HSE06 hybrid DFT gives AgAlC4P2N2 (space group Cmm2) a calculated minimum direct energy gap of 4.266 eV.

DFT (PBEsol) gives K2CaI4 (space group C2/m) (remark: doubtful) a m_e* of 0.70 mₑ.